Computed values

1. Zn5S4Te(100) (I-4, No. 82), 13.0 Å slab: PBEsol+D3 VBM depth below vacuum 5.34 eV
2. Ca2Hf3O8(110) (C2/m, No. 12), 10.9 Å slab: r²SCAN VBM depth below vacuum 6.19 eV
3. Ag2PbBr4(110) (C2/m, No. 12), 4.2 Å slab: r²SCAN VBM depth below vacuum 6.48 eV
4. Mg4VO5(001) (I4/m, No. 87), 8.5 Å slab: rMS-RPBEl (remark: not the ground state) VBM depth below vacuum 1.50 eV
5. Cd2Zn3Se5(11-20) (R3m, No. 160), 4.1 Å slab: WC VBM depth below vacuum 5.98 eV
6. Fr2TlRhF6(110) (Fm-3m, No. 225), 9.8 Å slab: r²SCAN+SOC VBM depth below vacuum 5.00 eV
7. GeTe2 (germanium ditelluride), thin (001)-oriented layer, thickness ≈ 12 Å: r²SCAN VBM depth below vacuum 5.39 eV
8. CaRu2O6 (P-31m), (11-20) surface, 5.2 Å film: SCAN+rVV10 VBM depth below vacuum 4.86 eV